* ordered In2Si0.5Ge0.5STe2 (space group Amm2): LDA (remark: doubtful: it includes the strain energy of another functional's geometry) In2GeSTe2–In2SiSTe2 mixing energy (I4mm endmembers as reference) -1.217 meV/atom